First-principles data

crystal, space group, system, functional, result
BaMnPtO₆, "P312, no. 149", at 300 K, r2SCAN meta-GGA, "median phonon group velocity (heat-carrying modes, κ_max direction) 1.9 km s⁻¹; median τ of heat-carrying phonons along the κ_max direction 9.6 ps"
NaNdS₂, "R3̄m, no. 166", at 300 K, r2SCAN meta-GGA, "median phonon group velocity (heat-carrying modes, κ_max direction) 1.8 km s⁻¹; median τ of heat-carrying phonons along the κ_max direction 6.6 ps"
KV(SO4)2, R-3, at 300 K, r2SCAN+U, "median phonon group velocity (heat-carrying modes, κ_max direction) 2.2 km s⁻¹; median τ of heat-carrying phonons along the κ_max direction 2.2 ps"
Ga₂Al₂GeO₈, "C2/m, no. 12", at 300 K, r2SCAN meta-GGA, median group velocity v_g of the heat carriers in the most thermally resistive direction 3.2 km s⁻¹; κ-weighted median phonon lifetime for transport along the least conductive direction 30 ps
Sn₃O₄, "Pbam, no. 55", at 600 K, r2SCAN meta-GGA, median group velocity v_g of the heat carriers in the most thermally resistive direction 1.3 km s⁻¹; κ-weighted median phonon lifetime for transport along the least conductive direction 10 ps
La4O4SeS2, Amm2, at 300 K, r2SCAN meta-GGA, median group velocity v_g of the heat carriers in the most thermally resistive direction 1.9 km s⁻¹; κ-weighted median phonon lifetime for transport along the least conductive direction 27 ps
NiPSe₃, "C2/m, no. 12", at 300 K, r2SCAN+rVV10, "median phonon group velocity (heat-carrying modes, κ_max direction) 2.3 km s⁻¹; median τ of heat-carrying phonons along the κ_max direction 21 ps"
MgGeO₃, "P2₁/m, no. 11", at 600 K, r2SCAN+rVV10, median group velocity v_g of the heat carriers in the most thermally resistive direction 1.7 km s⁻¹; κ-weighted median phonon lifetime for transport along the least conductive direction 4.1 ps
AcSI, R-3m, at 600 K, r2SCAN+rVV10, median group velocity v_g of the heat carriers in the most thermally resistive direction 0.74 km s⁻¹; κ-weighted median phonon lifetime for transport along the least conductive direction 23 ps
KSrNb2O6F, Immm, at 300 K, r2SCAN meta-GGA, median group velocity v_g of the heat carriers in the most thermally resistive direction 1.6 km s⁻¹; κ-weighted median phonon lifetime for transport along the least conductive direction 9.9 ps
ordered Sc₂Te₂.₅S₀.₅, "C2/m, no. 12", at 600 K, r2SCAN+rVV10, median group velocity v_g of the heat carriers in the most thermally resistive direction 1.4 km s⁻¹; κ-weighted median phonon lifetime for transport along the least conductive direction 12 ps
SrHfTe3, C2/m, at 300 K, r2SCAN+rVV10, "median phonon group velocity (heat-carrying modes, κ_max direction) 1.2 km s⁻¹; median τ of heat-carrying phonons along the κ_max direction 15 ps"
Ba₂RhO₃F, "P4/nmm, no. 129", at 300 K, r2SCAN meta-GGA, median group velocity v_g of the heat carriers in the most thermally resistive direction 1.3 km s⁻¹; κ-weighted median phonon lifetime for transport along the least conductive direction 11 ps
NaNbSe2, P63/mmc, at 600 K, r2SCAN meta-GGA, median group velocity v_g of the heat carriers in the most thermally resistive direction 1.2 km s⁻¹; κ-weighted median phonon lifetime for transport along the least conductive direction 3.5 ps
CaCrP₂O₇, "P1̄, no. 2", at 300 K, r2SCAN+U, median group velocity v_g of the heat carriers in the most thermally resistive direction 1.7 km s⁻¹; κ-weighted median phonon lifetime for transport along the least conductive direction 4.2 ps
ScWO₄, "Cmmm, no. 65", at 300 K, r2SCAN+U, median group velocity v_g of the heat carriers in the most thermally resistive direction 2.6 km s⁻¹; κ-weighted median phonon lifetime for transport along the least conductive direction 14 ps
BaGeTeO₆, "P312, no. 149", at 300 K, r2SCAN meta-GGA, median group velocity v_g of the heat carriers in the most thermally resistive direction 1.9 km s⁻¹; κ-weighted median phonon lifetime for transport along the least conductive direction 15 ps
HfS₂, "R3̄m, no. 166", at 300 K, r2SCAN+rVV10, "median phonon group velocity (heat-carrying modes, κ_max direction) 2.6 km s⁻¹; median τ of heat-carrying phonons along the κ_max direction 18 ps"
orthorhombic GeS₂, -, at 300 K, r2SCAN+rVV10, median group velocity v_g of the heat carriers in the most thermally resistive direction 1.3 km s⁻¹; κ-weighted median phonon lifetime for transport along the least conductive direction 8.3 ps
CuIrF₆, "P1̄, no. 2", at 300 K, r2SCAN meta-GGA, median group velocity v_g of the heat carriers in the most thermally resistive direction 1.2 km s⁻¹; κ-weighted median phonon lifetime for transport along the least conductive direction 6.6 ps
CsPd₂F₅, "Imma, no. 74", at 300 K, r2SCAN meta-GGA, "median phonon group velocity (heat-carrying modes, κ_max direction) 1.3 km s⁻¹; median τ of heat-carrying phonons along the κ_max direction 2.5 ps"
KSb2, C2/m, at 300 K, r2SCAN+rVV10, "median phonon group velocity (heat-carrying modes, κ_max direction) 1.3 km s⁻¹; median τ of heat-carrying phonons along the κ_max direction 5.9 ps"
Ca₂ZnHfS₅, "Cmc2₁, no. 36", at 300 K, r2SCAN meta-GGA, median group velocity v_g of the heat carriers in the most thermally resistive direction 1.2 km s⁻¹; κ-weighted median phonon lifetime for transport along the least conductive direction 7.0 ps
Bi₃Se₄Br, "C2/m, no. 12", at 300 K, r2SCAN+rVV10, median group velocity v_g of the heat carriers in the most thermally resistive direction 1.0 km s⁻¹; κ-weighted median phonon lifetime for transport along the least conductive direction 24 ps